Calculations on Y$_{2}$AlN$_{3}$ (Immm) with rev-vdW-DF2 yield a volume of 13 Å³ per atom.
Calculations on TaNb$_{2}$Rh$_{3}$ (P4/mmm) with GGA-PBEsol yield a resistivity times mean free path, ρλ (in the basal plane) of 5.915 10⁻¹⁶ Ω m², a resistivity times mean free path, ρλ (along c) of 6.689 10⁻¹⁶ Ω m², a Poisson's ratio (Hill average) of 0.340, a longitudinal speed of sound in a polycrystal of 5.494 km/s, a transverse speed of sound in a polycrystal of 2.706 km/s and an elastic Debye temperature of 363.9 K.